Computed values

pristine (111) facet of Al, ordered monolayer of the phosphonic acid C4H11O3P (R-PO(OH)2 → RPO3H* + ½ H2, R = butyl), 2-molecule cell, 4.15 molecules/nm²
functional: BEEF-vdW on rev-vdW-DF2 geometries
remark: not checked against measurements
work function Φ of the uncoated substrate: 4.27 eV